Simulation summary

Within HISS+SOC, the (11-20) face of Ba1 Ga2 Pt1 (R-3m) (6.4 Å thick film) (remark: doubtful) is found to have a density of states within about 0.2 eV of the Fermi level of 0.729 states/eV per atom. Al substituting for Zn (site 1 of 2) in Cd2 Mg3 O7 Zn2 (Cm) (site fraction 1/6) was studied in HSE06, where its computed widest gap near the Fermi level equals 2.360 eV and its computed gap between filled and empty levels equals 0.000 eV. ordered CdS0.8Te0.2 (I-4m2) was studied in HSE06, where its lattice constant a equals 4.270 Å, its lattice constant c equals 29.90 Å, its density equals 4.982 g/cm³, its mean distance to the nearest neighbour equals 2.586 Å and its shortest distance between two atoms equals 2.561 Å. Within optB88-vdW, the (110) surface of NbW3Mo2 (Imma) (8.1 Å film) is found to have a work function of 4.2 eV. The (001) face of Cu1 O8 P2 Zn2 (P-1) (6.1 Å thick film) was studied in r2SCAN, where its surface energy equals 0.4 J/m2. Within LDA, the (110) face of Co1 Ga1 Mn1 Nb1 (F-43m) (6.2 Å thick film) (remark: doubtful: it includes the strain energy of another functional's geometry) is found to have a surface energy of 2.7 J/m2. Ag1 Cl5 K4 (I4) was studied in PBEsol, where its elastic constant C13 equals 7.61 GPa, its elastic constant C33 equals 36.53 GPa, its elastic constant C44 equals 5.68 GPa, its Poisson's ratio (Hill average) equals 0.319, its longitudinal speed of sound in a polycrystal equals 3.450 km/s and its transverse speed of sound in a polycrystal equals 1.779 km/s. Within HSE06, a neutral Fe-site vacancy in Fe4 Ni5 Rh4 (P-1) (26-site supercell, all Δμ = 0 relative to the elemental phases) (remark: doubtful: it includes the strain energy of another functional's geometry) is found to have a formation energy of 2.1 eV.